CsF(100) on top of GaBO3(10-11); r²SCAN+rVV10; work of separation W_sep: 0.765 J/m^2; minimum distance across the interface d_min: 1.85 Å; interface dipole Δ: -1.93 eV
HoHg(100) on top of CaO(100); r²SCAN+rVV10 (remark: this method failed a lab check: work of separation); work of separation W_sep: 0.957 J/m^2
cubic CdS(110) on top of CuGaSe2(101); r²SCAN+rVV10; work of separation W_sep: 0.531 J/m^2; minimum distance across the interface d_min: 2.18 Å; interface dipole Δ: 0.289 eV
P-3m1 MgO2H2(0001) on Fd-3m Ge(110), fit 2; r²SCAN+rVV10; work of separation W_sep: 0.218 J/m^2; minimum distance across the interface d_min: 2.53 Å; interface dipole Δ: -0.443 eV
TiO2(100) [P4_2/mnm] on top of MgF2(100), fit 2; r²SCAN+rVV10; work of separation W_sep: 2.04 J/m^2; minimum distance across the interface d_min: 2.03 Å; interface dipole Δ: -0.469 eV
Ta(110) on tetragonal zirconia-type ZrO2(101); r²SCAN+rVV10 (remark: this method failed a lab check: a work of adhesion's change between two substrates); work of separation W_sep: 2.40 J/m^2; Wad (capped at 2γ_metal): 2.40 J/m^2; contact angle (CA): 99.2 °
BaCO3(001) on top of AlInN2(010) [wurtzite (10-10)]; r²SCAN+rVV10; work of separation W_sep: 1.24 J/m^2; minimum distance across the interface d_min: 2.26 Å; interface dipole Δ: -3.10 eV
R-3m PtCoO2(01-12) on Fm-3m Cu(110), fit 2; r²SCAN+rVV10; work of separation W_sep: 2.20 J/m^2; minimum distance across the interface d_min: 1.97 Å; contact potential difference Φ(film) − Φ(substrate): 0.438 eV